Calculations on Zr4InC2As in #187 with r²SCAN yield a real permittivity ε′ at 633 nm of 4.9 and an Im(ε) at 633 nm of 18. With r²SCAN, we obtain for Fe3N in #20 a real permittivity ε′ at 633 nm of 1.5 and an Im(ε) at 633 nm of 25.